First-principles data

We ran WC on orthorhombic PdPbS in Pca2₁ (remark: doubtful: it includes the strain energy of another functional's geometry) and found that its formation energy is -0.43 eV per atom.